Al3Sc (Pm-3m), randomly placed Re atoms on Al sites, 12.0 per 100 lattice sites, or 16% of the Al sites | r²SCAN on PBEsol geometries | rough proportion of the projected density of states (PDOS) at the Fermi energy due to scandium: 40 % | rough proportion of the projected density of states (PDOS) at the Fermi energy due to aluminum: 16 % | rough proportion of the projected density of states (PDOS) at the Fermi energy due to rhenium: 44 %
aluminum nitride (AlN), Mn(Al) center, charge +1, spin 3/2, about Cs symmetry, nucleus: Mn with 4 N at 1.87 to 1.90 Å, part of the defect and with the most spin | PBEsol on HSE06 geometries (remark: not checked against measurements) | C_Q(⁵⁵Mn): 69.5 MHz
clean Co(0001), surface Co atom (bonded to 9 Co, and to C of the adsorbate; 0.1 Å above the adsorbate-free surface's top heavy atom; one of 3 alike) beside reacted COS (split into CO (on Co) and S (on Co)), at a coverage of 1.19/nm² | r²SCAN+rVV10 (remark: other products may be lower) | Co-Co bond length (min): 2.45 Å | longest Co-Co bond distance: 2.49 Å | surface–adsorbate Co–C bond length: 1.96 Å
the reaction Al(N(CH3)2)F* → AlF* + N(CH3)2* on Al/Ru-terminated RuAl(110) | RPBE//rev-vdW-DF2 | forward activation barrier from the adsorbed reactant: 0.64 eV
amorphous Ga-Zn oxide (Ga:Zn = 1:2), O atom (bonded to 2 Ga and 2 Zn at 1.89 to 2.15 Å), defect-free, quenched sample 7 | LAK on r²SCAN geometries (remark: such values missed their lab check; a learned potential made the glass) | ¹⁷O quadrupole coupling C_Q (eQV_zz/h): 4.19 MHz
As_2O≡Ga• defect near the interface of Al2O3 on cation-ended In0.5Ga0.5As(001), 0.5 Å into the In0.5Ga0.5As from interface 2, the lower cation-terminated (001) face of In0.5Ga0.5As against Al2O3, total charge -1, reaction: Ga-H + H in a bond of the channel → bare Ga + H2 | DFT-r2SCAN (remark: one path at one site in one model; the bonds that change differ from those named; not checked against measurements) | energy of the initial state relative to the neutral dangling bond alone, H2 in the gas and an electron at the conduction edge of In0.5Ga0.5As: 0.40 eV | energy of the transition state relative to the neutral dangling bond alone, H2 in the gas and an electron at the conduction edge of In0.5Ga0.5As: 1.09 eV | energy of the final state relative to the neutral dangling bond alone, H2 in the gas and an electron at the conduction edge of In0.5Ga0.5As: 0.50 eV
CHCHC on Si/Ti-terminated Ti5Si3(0001) | r²SCAN+rVV10//rev-vdW-DF2 (remark: the same calculation in rev-vdW-DF2 missed its lab check; run without spin, with rev-vdW-DF2's change with spin added; the program warned about an electronic state) | formation energy (reference species: CH4(g), H2(g)): 2.37 eV
a shorted capacitor of wurtzite Zn0.67Mg0.33O (0001) between C-ended TiC(111) electrodes, 8 cation planes thick, ordered alloy with zigzag chains of the rarer cation, rock-salt TiC strained to fit the film, single domain | PBEsol on r²SCAN+rVV10 geometries (remark: not checked against measurements; the electrode is strained by up to 6.1%; an electrode reconstructed; an interface reacted; a band edge may be pinned at the Fermi level) | out-of-plane electric field E_film (negative if opposed to the polarization P): -6.0 MV/cm
wet-etch reaction in which aqueous OH⁻ breaks the Si-Si bond of silicon modeled as a SiH(SiH3)2-SiH3 cluster, associative path, 1 extra explicit water, 1 M etchant | LC-ωPBE-D3(BJ)/SMD//B3LYP-D4 (remark: this method missed its lab check; with so few waters the separated reactants lie too high, so the etchant seems too reactive) | Gibbs free energy change from the separated reactants to the product complex at 25 °C: -54.6 kJ/mol
amorphous 1:4:1 indium-gallium-zinc oxide, O atom (bonded to 1 In and 2 Ga at 1.85 to 2.19 Å), undefected host, quenched structure no. 6 | r²SCAN with semicore states (remark: such values missed their lab check; a learned potential made the glass) | ¹⁷O quadrupole coupling C_Q (eQV_zz/h): 5.04 MHz
NH2 adsorbate on a fluorinated wz-ZnO(0001) slab with 5.6 bridging F per nm², molecular adsorption, coverage 0.92 nm⁻² | r²SCAN+rVV10 (remark: the gap nearly closes, so it's sensitive to the cell and method; the slab has an unscreened polarization field) | shortest bond from adsorbate N to surface Zn: 2.04 Å | maximum adsorption-induced N–H bond length change: -0.006 Å
surface reaction CF3C(O)CO_ads → CF3CO_ads + CO_ads over Ir(100) | harmonic transition-state theory on optB88-vdW//rev-vdW-DF2 (remark: the same calculation in rev-vdW-DF2 missed its lab check on barriers) | log10 k_f(200 °C) in s⁻¹: 12.4 | log10 k_f(300 °C) in s⁻¹: 12.6 | log10 k_f(400 °C) in s⁻¹: 12.7 | common logarithm of the rate constant of the back reaction in s⁻¹ per site, at 300 °C and unit coverages: -2.3
cubic boron nitride, Co(B) center, M_tot = 2 μ_B at q = 0, M_tot = 3 μ_B at q = -1 | HSE06 + one-dimensional multiphonon theory (remark: from an extrapolated curve; other routes probably dominate; such values missed their lab check badly, and real capture can be far faster) | σ_p (direct multiphonon, 300 K, q = -1): 2.6e-19 cm² | σ_p (direct multiphonon, 150 K, q = -1): 4.3e-19 cm² | σ_p (direct multiphonon, 450 K, q = -1): 2.9e-19 cm² | direct multiphonon hole capture coefficient at 300 K for the defect in charge state -1: 3e-12 cm³/s | thermal activation energy of σ_p near 300 K, hole capture by the defect in charge state -1: -0.01 eV
the fourth transition state in the aqueous cleavage of the Si-N bond of Si(NH2)2(OH)-NHSiH3 (a cluster model of silicon nitride) by H3PO4, 3 further explicit waters, etchant at 1 mol/L, associative path; at this point: 3 H transfers | ωB97M-V/SMD//B3LYP-D4 | WBI of the Si–N bond to the leaving group: 0.62 | IAO charge on the central Si atom: 1.74 e | IAO partial charge of the leaving nitrogen atom: -1.15 e
amorphous Ga-Zn mixed oxide with a molar Ga-to-Zn ratio of 2:1, O atom (bonded to 3 Zn; to 1 Ga and 3 Zn without the defect; 2.87 Å from the defect) at an O vacancy with one H 3.0 Å away (charge -1; as H on metal; the missing O was bonded to 2 Ga and 2 Zn; the metals nearest to the vacant site are Ga at 1.1 Å, Ga at 1.7 Å, Zn at 2.5 Å, Ga at 3.2 Å and Zn at 3.4 Å) | HSE06 on r²SCAN geometries (remark: such values missed their lab check; a learned potential made the glass; metals trap two of the electrons; includes a lasting rearrangement of the glass) | ¹⁷O quadrupole coupling C_Q (eQV_zz/h): 4.12 MHz
rhombohedral Bi2Te3 (R-3m), interstitial Mo | DD-RSH-CAM | shortest Mo–Te bond length, q = +3: 2.84 Å | shortest Mo–Te bond length, q = +1: 2.89 Å